First-principles data

r2SCAN+D4 gives a neutral missing S atom (v_{S}) (site 4 of 4) in ordered Mg0.4Zn0.6S0.8Se0.2 in Imm2 (30-atom simulation cell, with respect to the elemental phases) (remark: doubtful: it includes the strain energy of another functional's geometry) a formation energy E_f of 4.40 eV. HSE06 gives GeTa (001) in P2_13 (thickness t = 5.1 Å) (remark: doubtful: it includes the strain energy of another functional's geometry) a surface energy of 2.02 J/m2. HSE06 gives a Mo-for-Ta substitution (Mo_{Ta}) in O6ScSr2Ta in C2/m (on 1 of 4 sublattice sites) a ΔE_sub of 4.12 eV. LAK gives perite BiClO2Pb (110) (thickness t = 20.4 Å) (remark: doubtful: it includes the strain energy of another functional's geometry) a surface energy of 0.53 J/m2.